First-principles data

r2SCAN+rVV10 run on (010) orthorhombic ordered MgTe0.75S0.25 surface (Pmm2) finished: specific surface energy = 0.5 J/m²